Y2O2S in P63/mmc was studied in GW (G0W0@r2SCAN), where its calculated energy band gap equals 4.74 eV. Experiment gives Y2O2S (P-3m1) a band gap of 4.7 eV.